DFT results

a-Si3N4 slab terminated by NH2 (4.3 nm⁻²) and NH (4.3 nm⁻²), reaction N-H* + Ru(tmm)(CO)3 → N-Ru(CO)3(tmm·H)* (Ru(tmm)(CO)3 = tricarbonyl(trimethylenemethane)ruthenium) at a full inhibitor layer of benzenethiol (bound by PhSH + NH2* → C6H5S* + NH3; 3.4 per nm²), less one molecule per cell,, 1.16 nm² of surface per supercell; r²SCAN+rVV10 (remark: one patch of a glass that a learned potential made; the slab has a lower form); TS bond length of the reacting H–C pair 1.43 Å; TS bond length of the reacting Ru–N pair 2.25 Å; TS bond length of the reacting N–H pair 1.29 Å; TS bond length of the reacting Ru–C pair 3.28 Å
amorphous HfO2 with 6.7 OH per nm², reaction O-H* + HfCp2Me2 → O-Hf(C5H5)Me2* + CpH (HfCp2Me2 = bis(cyclopentadienyl)dimethylhafnium) at a full inhibitor layer of butanethiol (bound by BuSH + OH* → C4H9S* + H2O; 3.3 per nm²), less one molecule per cell,, 1.19 nm² cell; r²SCAN+rVV10 (remark: one patch of a glass that a learned potential made); TS bond length of the reacting H–C pair 1.37 Å; TS bond length of the reacting Hf–O pair 2.06 Å; TS bond length of the reacting O–H pair 1.28 Å; shortest reacting Hf–C distance at the TS (of 5) 2.77 Å; reacting Hf-C distance at the transition state, longest of 5 3.86 Å
amorphous SiO2 with a methylated surface, used as a model of SiOCH, having 2.8 Si-CH3 and 1.4 OH per square nanometer, reaction O-H* + Ru(EtCp)2 → O-Ru(EtCp)* + EtCpH (Ru(EtCp)2 = bis(ethylcyclopentadienyl)ruthenium) at a full inhibitor layer of octylphosphonic acid (bound by OctPO3H2 + OH* → PC8H18O3* + H2O; 0.7 per nm²), 1.45 nm² of surface per supercell; r²SCAN+rVV10 (remark: one patch of a glass that a learned potential made; the slab may have a lower form); TS bond length of the reacting H–C pair 1.35 Å; TS bond length of the reacting Ru–O pair 2.14 Å; TS bond length of the reacting O–H pair 1.26 Å; shortest reacting Ru–C distance at the TS (of 5) 2.17 Å; reacting Ru-C distance at the transition state, longest of 5 2.99 Å